## In3Ni3Mg2 in P63/mcm
r2SCAN meta-GGA results
3d-projected electron count per Ni site in the occupied bands: 9.1
occupied Ni 3d band centre relative to E_F: -1.60 eV
5s-projected electron count per In site in the occupied bands: 1.3
occupied In 5s band centre relative to E_F: -5.77 eV
5p-projected electron count per In site in the occupied bands: 2.5
occupied In 5p band centre relative to E_F: -3.28 eV

## AuMg2 in Pnma
r2SCAN meta-GGA results
plasma frequency: 6.94 eV
root-mean-square Fermi velocity: 10.4 ×10⁵ m/s
bulk resistivity × electron mean free path: 11.0 ×10⁻¹⁶ Ω m²
lowest free-carrier plasma energy: 6.45 eV
maximum plasma energy ħω_p: 7.29 eV
product of resistivity and electron mean free path along the most favourable axis: 10.1 ×10⁻¹⁶ Ω m²

## RhSeCl in P3m1
r2SCAN+rVV10 shifted to the HSE06 gap results
theoretical absorption onset relative to the band gap: 0.26 eV
energy at which direct absorption first reaches 10 per micrometre: 2.64 eV
linear absorption coefficient (direct transitions, 589 nm): 0.00 per μm
ideal solar cell efficiency η (thickness L = 0.5 μm, direct absorption): 10.8 %

## Pb3Ca in Pm-3m
r2SCAN meta-GGA results
Ca-site V_zz: 0.00 ×10²¹ V/m²
Pb-site V_zz: 27.0 ×10²¹ V/m²
EFG asymmetry parameter η at the Pb site: 0.00